Computed values

With RPBE//rev-vdW-DF2, we obtain for the reaction AlH2(EtCp)* → AlH2* + (EtCp)* on Al/Ir-terminated IrAl(110) (remark: a bond is so stretched that an adsorbate may be little more than its pieces; a pose with a barely broken bond is lower; the path may rise further; only an estimate, as no saddle converged) an activation barrier from the adsorbed reactant of 0.04 eV.